{"compound": "ordered Sn0.4Ge0.6Se0.2Te0.8", "space_group": "R3m", "method": "DFT-PBEsol", "theoretical minimum direct energy gap [eV]": 0.316}
{"compound": "ZnCd2Te3", "space_group": "Cc", "method": "DFT-HSE06", "theoretical minimum direct energy gap [eV]": 1.672}
{"compound": "CaO3", "system": "slab model of the (010) surface, ≈9 Å thick, O → Se substitution at the outermost O sites", "method": "v2-sregTM", "theoretical minimum direct energy gap [eV]": 2.066}
{"compound": "TlNO2", "space_group": "P3121", "system": "(10-10) slab, slab thickness = 15.9 Å", "method": "MS1", "remark": "doubtful: the cells may differ in a second way, such as a distortion that only some of them made, so their differences needn't come from the stated change", "theoretical minimum direct energy gap [eV]": 2.276}